Task: estimate the r²SCAN+rVV10 result for the band of the antisymmetric Mo-O stretch of O bonded to two Al and Mo (mixed with the skeletal bend at Al bonded to six O; one mode per cell) at the reacting site before the step O-H* + (O)2MoF4* → (O)3MoF3* + HF (earlier: MoF6 binds at O-H and loses F as HF, then the grafted group loses F as HF to another O-H) on hydroxylated α-Al2O3(0001), with 15.3 bridging OH per nm² (1.4 nm² cell) (remark: less sure, as it couples to atoms that were held).
Answer: relative contribution of the named vibration to the band 38 %

Q: What does r²SCAN+rVV10 give for the band of the antisymmetric deformation of SiH3 bonded to Si (mixed with the antisymmetric deformation of SiH3 bonded to Ge; 2 modes per cell) at the reacting site after the step Si2H6(g) → SiH3* + SiH3* (at two bonded surface atoms (bare Si and bare Ge)) on otherwise H-covered Si(110) (1.3 nm² cell) (remark: the product may have lower forms)?
A: The relative contribution of the named vibration to the band is 54 %.

Task: estimate the r²SCAN+rVV10 result for the band of the Hf-O stretch of OH bonded to Hf and Zr (one mode per cell) at the reacting site after the step Hf-O-H* + Zr(NMe2)4 → Hf-O-Zr(NMe2)3* + HNMe2 (earlier: HfCl4 binds at O-H and loses Cl as HCl, then H2O replaces the grafted group's Cl with OH, releasing HCl (three times)) on SiO2(101) (α-cristobalite, 4.9 single silanols/nm²) (supercell cross-section 1.6 nm²) (remark: the product may have lower forms; less sure, as it couples to atoms that were held).
Answer: relative contribution of the named vibration to the band 44 %

Task: estimate the r²SCAN+rVV10 result for the band of the rock of CH2 bonded to two C (mixed with the bend of CH bonded to two C and Ru; the lower in wavenumber of 2 such; one mode per cell) at the reacting site after the step Ru(chd)(CO)3 → Ru(chd)(CO)2* + CO (chd = 1,3-cyclohexadiene) on β-Si3N4(0001) covered with NH2 (6.0 nm⁻²) and NH (6.0 nm⁻²) (supercell cross-section 1.5 nm²) (remark: the product may have lower forms).
Answer: relative contribution of the named vibration to the band 55 %

Task: estimate the r²SCAN+rVV10 result for the band of the rock of CH3 bonded to Al (mixed with the rock of CH3 bonded to Al and Hf; 2 modes per cell) at the reacting site after the step O-H* + AlMe3 → O-AlMe2* + CH4 on (-111) facet of monoclinic HfO2 hydroxylated to 2.3 terminal and 2.3 bridging OH sites per nm² (supercell cross-section 1.3 nm²) (remark: the product may have lower forms).
Answer: relative contribution of the named vibration to the band 36 %

Task: estimate the r²SCAN+rVV10 result for the band of the antisymmetric deformation of CH3 bonded to C (mixed with the bend of CH bonded to two C and Ru; 2 modes per cell) at the reacting site after the step Ru(EtCp)2 → C14H17Ru* + H* (Ru(EtCp)2 dissociates at a C-H bond of an ethyl's CH3) on p(2×2)-O on Ir(111) at a quarter monolayer in fcc hollows (supercell cross-section 1.0 nm²) (remark: the product may have lower forms).
Answer: relative contribution of the named vibration to the band 69 %

Task: estimate the r²SCAN+rVV10 result for the band of the bend of OH bonded to Al and In (the lower in wavenumber of 2 such; one mode per cell) at the reacting site after the step O-H* + O-AlCl2* → (O)2AlCl* + HCl (earlier: AlCl3 monomer binds at O-H and loses Cl as HCl) on amorphous InGaZnO4 surface model (OH coverage = 6.9 nm⁻²) (supercell cross-section 1.2 nm²) (remark: one small patch, and a learned potential made the glass; other bonds also changed, which the equation doesn't show; the product may have lower forms; less sure, as it couples to atoms that were held).
Answer: relative contribution of the named vibration to the band 50 %

Q: What does r²SCAN+rVV10 give for the band of the skeletal bend at C bonded to two C and three Ru (one mode per cell) at the reacting site after the step RuCp2 → C10H9Ru* + H* (RuCp2 dissociates at a C-H bond of a ring) on Ru(0001), with a quarter layer of O in hcp hollows (2×2) (1.0 nm² cell) (remark: the product may have lower forms)?
A: The relative contribution of the named vibration to the band is 36 %.